DFT results

monoclinic Ag₂ZnGeSe₂S₂ (C2, no. 5) / B3LYP (remark: doubtful: it includes the strain energy of another functional's geometry) / mixing energy relative to Ag₂ZnGeS₄ and Ag₂ZnGeSe₄ in the I-42m structure: 4.562 meV per atom